r²SCAN predicts that Ba2SmNbO6 (Fm-3m) (remark: 4f moments left out) has a net magnetization of 0.0 Bohr magnetons per atom.
r2SCAN+U predicts that Ti$_{8}$O$_{13}$ (R$\bar{3}$, #148) has a net magnetization of 0.0 Bohr magnetons per atom.
r2SCAN+rVV10 predicts that Be3As2 (Ia-3) has a net magnetization of 0.0 Bohr magnetons per atom.
r²SCAN predicts that Fe$_{4}$HfP$_{2}$ (P4$_{2}$/mnm, #136) has a net magnetization of 1.3 Bohr magnetons per atom.
HSE06 predicts that Cu3PSe4 (Pmn21) has a net magnetization of 0.0 Bohr magnetons per atom.
r²SCAN predicts that scheelite-type sodium cerium double molybdate (I$\bar{4}$, #82) (remark: the magnetic order is undecided) has a net magnetization of 0.1 Bohr magnetons per atom.
r2SCANh gives InCuSiTe$_{4}$ (I$\bar{4}$, #82) a net magnetization of 0.0 Bohr magnetons per atom.
revTPSS predicts that Zr$_{10}$Si$_{3}$Sb$_{3}$ (P$\bar{6}$2m, #189) has a net magnetization of 0.0 Bohr magnetons per atom.
r2SCANh gives Be16Ge8Si8BiP31 (P1) a net magnetization of 0.0 Bohr magnetons per atom.
r²SCAN predicts that Ni$_{2}$SrGe$_{2}$ (I4/mmm, #139) has a net magnetization of 0.0 Bohr magnetons per atom.
r²SCAN predicts that Al$_{2}$Ta (Pnma, #62) has a net magnetization of 0.0 Bohr magnetons per atom.
r2SCAN+rVV10 gives Sr$_{3}$Ge$_{2}$O$_{7}$ (P2$_{1}$/m, #11) a net magnetization of 0.0 Bohr magnetons per atom.
r²SCAN predicts that Ba18Sr35CaO54 (P1) has a net magnetization of 0.0 Bohr magnetons per atom.
r²SCAN gives RuCaNaGe$_{2}$ (C2/m, #12) a net magnetization of 0.0 Bohr magnetons per atom.
r2SCAN+rVV10 gives Ta$_{8}$RbCs$_{15}$I$_{48}$ (F$\bar{4}$3m, #216) a net magnetization of 0.1 Bohr magnetons per atom.
r2SCAN+rVV10 predicts that HfS2 (R-3m) has a net magnetization of 0.0 Bohr magnetons per atom.